| compound | symmetry | system | experiment | functional | remark | result |
|---|---|---|---|---|---|---|
| ordered Cs$_{0.8}$K$_{0.2}$Br | Amm2 | - | - | r2SCAN+rVV10 | - | atomic volume 38.1 Å^3/atom |
| BaErAgSe$_{3}$ | Cmcm | - | - | r2SCAN | - | ΔE$_{f}$ -1.79 eV per atom |
| MnCoIrGe | R$\bar{3}$m | - | - | r2SCAN | - | ΔE$_{f}$ -0.32 eV per atom |
| KLaPd$_{2}$O$_{4}$ | P4/mmm | - | - | r2SCAN | - | magnetization M 0.00 μB per atom |
| ordered Cs$_{0.75}$Li$_{0.25}$Sn | Cmcm | - | - | r2SCAN | - | atomic volume 45.8 Å^3/atom |
| Li$_{4}$OsO$_{5}$ | I4/m | - | - | r2SCAN | - | magnetization M 0.00 μB per atom |
| MnPtGa | F$\bar{4}$3m | - | saturation moment per atom = 1.06 μB (C1_b half-Heusler) | r2SCAN | - | magnetization M 0.00 μB per atom |
| GdZnSi | P63/mmc | - | - | r2SCAN | - | atomic volume 20.0 Å^3/atom |
| Cs$_{3}$Cu$_{3}$As$_{2}$ | R$\bar{3}$m | - | - | HSE06 | - | ΔE$_{f}$ -0.37 eV per atom |
| TlIF$_{6}$ | R3 | - | - | G0W0 with spin-orbit coupling | - | computed bandgap energy 6.99 eV |
| YNi5 | F-43m | - | - | PBE | - | shear modulus 54 GPa; E-modulus 144 GPa |
| FeHPO$_{3}$ (iron(II) phosphite) | C2/m | - | - | r2SCAN+U | - | ΔE$_{f}$ -1.74 eV per atom |
| alpha-lead tetrafluorostannate | - | - | PbSnF4 (fluorite, Fm-3m): band gap = 3.5 eV (quenched to room temperature) | DD-r2SCANH with spin-orbit coupling | - | computed bandgap energy 5.22 eV |
| Sc$_{2}$Ti$_{2}$B$_{5}$C | P$\bar{3}$m1 | pair: Sc Ti | - | a learned potential | - | lowest antisite-pair formation energy from a machine-learning interatomic potential 0.09 eV; ML-potential energy of the most stable other small-cell ordering relative to this one 1 meV/atom |
| TaRe | Pm-3m | - | - | PBE | - | theoretical density 18.58 g/cm^3; cohesive energy 8.40 eV per atom; total DOS at the Fermi energy 0.24 per eV per atom |
| NbPt3 | P63/mmc | - | - | PBE | - | shear modulus 98 GPa; E-modulus 260 GPa |
| NaUN$_{2}$ | R$\bar{3}$m | - | - | PBE | - | magnetization M 0.25 μB per atom |
| ThO(TeO$_{3}$) | P2$_{1}$/m | - | - | r2SCANh | - | computed smallest direct gap 4.25 eV; theoretical density 6.20 g/cm^3; decomposition energy ΔE$_{d}$ (compound minus competing phases) 119 meV/atom |
| HgI$_{2}$ (mercury(II) iodide) | Cmce | - | HgI2 (α, P42/nmc): density = 6.36 g/cm³ | r2SCAN+D4 | - | theoretical density 5.93 g/cm^3; decomposition energy ΔE$_{d}$ (compound minus competing phases) 11 meV/atom |
| TiOF (titanium(III) oxyfluoride) | Pmmn | - | - | r2SCAN+rVV10 | the magnetic order is undecided | magnetization M 0.00 μB per atom |
| defect chalcopyrite HgAl$_{2}$S$_{4}$ | - | - | - | r2SCAN+rVV10 | - | ΔE$_{f}$ -0.99 eV per atom |
| Cs$_{2}$MnCrO$_{4}$ | I$\bar{4}$ | - | - | PBE | - | largest local moment 3.62 Bohr magnetons; magnetic polarization J 0.23 T; E(lowest non-FM order) − E(FM) 41 meV per magnetic atom |
| MnMoO(PO4) | C2/c | - | - | r2SCAN+U | - | magnetization M 0.25 μB per atom |
| lithium oxybromide antiperovskite | - | - | - | PBE | - | magnetization M 0.00 μB per atom |
| CaPtAu$_{2}$Si | P4/nmm | - | - | r2SCAN | - | ΔE$_{f}$ -0.68 eV per atom |
| BaMoN$_{2}$ | P4/nmm | - | - | r2SCAN | - | computed bandgap energy 0.00 eV |
| NaCd$_{4}$As$_{3}$ | P$\bar{3}$m1 | - | - | r2SCAN | - | shear modulus 19 GPa; E-modulus 50 GPa |
| BeCO$_{3}$ (beryllium carbonate) | I$\bar{4}$ | - | - | r2SCAN | without LO-TO splitting | highest phonon wavenumber at q = 0 (without LO–TO splitting) 1698 cm⁻¹ |
| Ta$_{3}$CAs | Cmcm | - | - | PBE | - | atomic volume 14.9 Å^3/atom |
| LuRuCdH6 | F-43m | - | - | PBEsol | - | ΔE$_{f}$ -0.31 eV per atom |
| Cs$_{2}$Si$_{2}$O$_{3}$S$_{2}$ | Cmc2$_{1}$ | - | - | HSE06 | - | computed smallest direct gap 5.04 eV |
| Nb2Si | I4/mcm | (112) surface | - | r2SCAN | - | WF 3.92 eV |